First-principles data

gaseous Si(NCO), name: (isocyanato)silicon; binary-encounter-Bethe (BEB) theory on G0W0 levels//ωB97X-D3(BJ) (remark: not checked against measurements); electron energy E_max at peak ionization cross section 72 eV
gaseous SiMe(CF3), name: methyl(trifluoromethyl)silicon; binary-encounter-Bethe (BEB) theory on G0W0 levels//ωB97X-D3(BJ) (remark: not checked against measurements); electron energy E_max at peak ionization cross section 89 eV
gaseous BF3(NH3), name: amminetrifluoroboron; binary-encounter-Bethe (BEB) theory on G0W0 levels//ωB97X-D3(BJ) (remark: not checked against measurements); electron energy E_max at peak ionization cross section 106 eV
gaseous InH2F, name: fluorodihydridoindium; binary-encounter-Bethe (BEB) theory on G0W0 levels//ωB97X-D3(BJ) (remark: not checked against measurements); electron energy E_max at peak ionization cross section 96 eV
gaseous Hhfac, name: hexafluoroacetylacetone (enol); binary-encounter-Bethe (BEB) theory on G0W0 levels//ωB97X-D3(BJ) (remark: not checked against measurements); electron energy E_max at peak ionization cross section 108 eV
gaseous ZnMe(NSi2H6), name: (disilylamido)(methyl)zinc; binary-encounter-Bethe (BEB) theory on G0W0 levels//ωB97X-D3(BJ) (remark: not checked against measurements); electron energy E_max at peak ionization cross section 72 eV
gaseous TeI2, name: tellurium diiodide; binary-encounter-Bethe (BEB) theory on G0W0 levels//ωB97X-D3(BJ) (remark: not checked against measurements); electron energy E_max at peak ionization cross section 50 eV
gaseous GeH2(NMe2)2, name: bis(dimethylamino)germane; binary-encounter-Bethe (BEB) theory on G0W0 levels//ωB97X-D3(BJ) (remark: not checked against measurements); electron energy E_max at peak ionization cross section 71 eV
gaseous GaMe2(iPr-amd), name: (N,N'-diisopropylacetamidinato)dimethylgallium; binary-encounter-Bethe (BEB) theory on G0W0 levels//ωB97X-D3(BJ) (remark: not checked against measurements); electron energy E_max at peak ionization cross section 74 eV
gaseous ZnMe(GeH3), name: (germyl)(methyl)zinc; binary-encounter-Bethe (BEB) theory on G0W0 levels//ωB97X-D3(BJ) (remark: not checked against measurements); electron energy E_max at peak ionization cross section 67 eV
gaseous SO2F2, name: sulfuryl fluoride; binary-encounter-Bethe (BEB) theory on G0W0 levels//ωB97X-D3(BJ) (remark: not checked against measurements); electron energy E_max at peak ionization cross section 110 eV
gaseous SiCl(OSiH3), name: chloro(siloxo)silicon; binary-encounter-Bethe (BEB) theory on G0W0 levels//ωB97X-D3(BJ) (remark: not checked against measurements); electron energy E_max at peak ionization cross section 68 eV
gaseous GaFCl2, name: dichlorofluorogallium; binary-encounter-Bethe (BEB) theory on G0W0 levels//ωB97X-D3(BJ) (remark: not checked against measurements); electron energy E_max at peak ionization cross section 84 eV
gaseous GeF(NH2)3, name: triaminofluorogermane; binary-encounter-Bethe (BEB) theory on G0W0 levels//ωB97X-D3(BJ) (remark: not checked against measurements); electron energy E_max at peak ionization cross section 82 eV
gaseous PH2(SiH3), name: (silyl)phosphine; binary-encounter-Bethe (BEB) theory on G0W0 levels//ωB97X-D3(BJ) (remark: not checked against measurements); electron energy E_max at peak ionization cross section 58 eV
gaseous GeCl3(NSi2H6), name: trichloro(disilylamino)germane; binary-encounter-Bethe (BEB) theory on G0W0 levels//ωB97X-D3(BJ) (remark: not checked against measurements); electron energy E_max at peak ionization cross section 67 eV
gaseous SeCl(NHtBu), name: (tert-butylamido)chloroselenium; binary-encounter-Bethe (BEB) theory on Hartree-Fock orbitals with an ωB97M-V threshold (remark: not checked against measurements); electron energy E_max at peak ionization cross section 72 eV
gaseous SnCl2Br, name: bromodichlorotin; binary-encounter-Bethe (BEB) theory on G0W0 levels//ωB97X-D3(BJ) (remark: not checked against measurements); electron energy E_max at peak ionization cross section 62 eV
gaseous AsCl, name: arsenic monochloride; binary-encounter-Bethe (BEB) theory on G0W0 levels//ωB97X-D3(BJ) (remark: not checked against measurements); electron energy E_max at peak ionization cross section 60 eV
gaseous Ga(NMe3), name: (trimethylamine)gallium; binary-encounter-Bethe (BEB) theory on G0W0 levels//ωB97X-D3(BJ) (remark: not checked against measurements); electron energy E_max at peak ionization cross section 66 eV
gaseous Si(OMe)3(acac), name: (acetylacetonato)trimethoxysilane; binary-encounter-Bethe (BEB) theory on G0W0 levels//ωB97X-D3(BJ) (remark: not checked against measurements); electron energy E_max at peak ionization cross section 80 eV
gaseous SiClBrI2, name: bromochlorodiiodosilane; binary-encounter-Bethe (BEB) theory on G0W0 levels//ωB97X-D3(BJ) (remark: not checked against measurements); electron energy E_max at peak ionization cross section 58 eV